- NiAl [Pm-3m], under a constant hydrostatic pressure of 4 GPa, in tension along [111], other stresses relaxed, stress and strain counted from the hydrostatic state: r2SCAN meta-GGA lateral strain ε_lat normal to the plane containing the load axis and [1-10] at 1% longitudinal tensile strain -0.2 %, lateral strain ε_lat normal to the plane containing the load axis and [1-10] at 2.5% longitudinal tensile strain -0.5 %, lateral strain ε_lat normal to the plane containing the load axis and [1-10] at 5% longitudinal tensile strain -1.0 %, lateral strain ε_lat normal to the plane containing the load axis and [1-10] at 7.5% longitudinal tensile strain -1.5 %, lateral strain ε_lat normal to the plane containing the load axis and [1-10] at 10% longitudinal tensile strain -2.0 %, lateral strain ε_lat normal to the plane containing the load axis and [1-10] at 12.5% longitudinal tensile strain -2.5 %
- AlN, Ir at the Al position: HSE06 hybrid DFT (remark: spin-orbit coupling matters here, and is left out; less sure for a partly filled d or f shell; the host's gap may be too narrow) double donor level (+2/+1) above Ev 1.56 eV, double donor level (+2/+1) below Ec 4.04 eV, donor level (+1/0) above Ev 2.28 eV, donor level (+1/0) below Ec 3.32 eV, acceptor level (0/-1) above Ev 3.19 eV, acceptor level (0/-1) below Ec 2.41 eV